[r2SCAN meta-GGA] CsDyO2 in P63/mmc: clamped-ion permittivity ε∞ computed with the r2SCAN functional = 3.87
[r2SCAN meta-GGA] YSc(PO4)2 in I-4m2: clamped-ion permittivity ε∞ computed with the r2SCAN functional = 3.34
[r2SCAN meta-GGA] LiTaO2 in R3m: clamped-ion permittivity ε∞ computed with the r2SCAN functional = 7.31
[r2SCAN meta-GGA] MgBeTe2 in I-42d: clamped-ion permittivity ε∞ computed with the r2SCAN functional = 5.94
[r2SCAN meta-GGA] Sr2SnS4 in Ama2: clamped-ion permittivity ε∞ computed with the r2SCAN functional = 4.82
[r2SCAN meta-GGA] barium indium niobate (Ba2InNbO6) in Fm-3m: clamped-ion permittivity ε∞ computed with the r2SCAN functional = 4.53
[r2SCAN meta-GGA] stannite Cu2ZnSiTe4 in I-42m: clamped-ion permittivity ε∞ computed with the r2SCAN functional = 11.20
[r2SCAN meta-GGA] MgGa2SiAs4 in I-42m: clamped-ion permittivity ε∞ computed with the r2SCAN functional = 10.23
[r2SCAN meta-GGA] In2Te2Se in Cc: clamped-ion permittivity ε∞ computed with the r2SCAN functional = 8.08
[r2SCAN meta-GGA] Cu2BeSnSe4 in I-4: clamped-ion permittivity ε∞ computed with the r2SCAN functional = 11.06
[r2SCAN meta-GGA] thallium pyrovanadate (Tl4V2O7) in P-3m1: clamped-ion permittivity ε∞ computed with the r2SCAN functional = 4.99
[r2SCAN meta-GGA] cubic perovskite lanthanum gallate: clamped-ion permittivity ε∞ computed with the r2SCAN functional = 4.77